Calculated properties

aqueous oxidation of the Si-Si bond of SiH(OH)-SiH2 in the ring SiH(OH)(SiH2)3 (a cluster model of amorphous silicon) by H2O2, 3 additional H2O treated explicitly, etchant at 1 mol dm⁻³, oxidation in one elementary step as an alternative to the lowest route found; ωB97M-V/C-PCM//B3LYP-D4 (remark: this method missed its lab check); Δ‡G at 25 °C (greatest increase from the reactants or any preceding local minimum) 87.2 kJ mol⁻¹
pristine monoclinic HfO$_{2}$($\bar{1}$11), C atom (bonded to 3 H and N; one of 5 alike) of intact adsorbed ZrCp(NMe2)3, surface coverage 0.76 nm⁻²; HSE06 ΔSCF on r2SCAN+rVV10 geometries (remark: its lab check passed, but had no case like this); C 1s BE (vs. E$_{vac}$ of the adsorbate-free surface, one-point calibration to experiment) 290.43 eV
Si dangling bond (backed by two Si and one O) with As in place of the Si near the interface of HfO2/SiO2 on Si(001), depth 0.5 Å in the Si, lower (001) face against SiO$_{2}$, interface 4; HISS (remark: one site in one model; shallow levels aren't counted); stable defect charge state q from VBM to CBM of Si 0.00 e
rhombohedral BaTiO$_{3}$, Sn dopant on a Ba site; DFT-HSE06 (remark: the host's gap is unsure); transition level ε(2+/0) measured from the VBM 1.84 eV; transition level ε(2+/0) measured down from the CBM 2.32 eV
an extra Pt atom in amorphous Ru72B28, relaxed from the largest voids, mean over sites; RPBE on r2SCAN geometries (remark: not checked against measurements; a learned potential made the glass; other atoms move most in some hops); transition-state solution energy for the easiest hop, relative to bulk platinum 2.47 eV
amorphous In-Ga-Zn oxide (In:Ga:Zn = 1:3:6), O atom (bonded to 2 Ga and 1 Zn at 1.85 to 2.12 Å), defect-free, quenched sample 8; DFT-r2SCAN (remark: such values missed their lab check; a learned potential made the glass); ¹⁷O quadrupolar coupling constant C_Q 4.39 MHz; η (EFG) 0.81
rs-CaO (16-f.u. supercell, 8 Ca replaced with Be), single quasirandom supercell, lattice fixed at its zero-stress parameters, P1 symmetry, a ≤ b ≤ c in pseudocubic notation, single-domain state at 0 K; DFT (LDA) (remark: the same calculation in r2SCAN+rVV10 missed its lab check; the rock-salt cell is probably only metastable; the rock-salt cell is partly reconstructed); mean static dielectric constant ε$_{0}$ 10.1; total (electronic + ionic) dielectric constant along a 8.81; static dielectric tensor component ε$_{bb}$ 9.71; static dielectric constant along c 11.7
β-Ga$_{2}$O$_{3}$ [C2/m], F dopant on an O site adjacent to a Li dopant on a Ga site, charge +1, spin 1, on the Ga site with 4 O at a mean 1.84 Å and the O site with 3 Ga at a mean 1.91 Å, about Cs symmetry, nucleus: Ga with 4 O at 1.82 to 1.89 Å, 1.89 Å from the atom with the most spin, mean of 2 alike; DD-PBE0 on HSE06 geometries; net spin within the atom's Voronoi cell -0.006 electrons